Si: silicon with 1 Al added and 3 Si removed, in charge state +1, structure 1121c9 by PBEsol -> energy from the start -0.53 eV
SiC: 4H-SiC with 2 N added and 3 C removed, in charge state +2, structure 4160fc by r2SCAN -> energy from the start -0.37 eV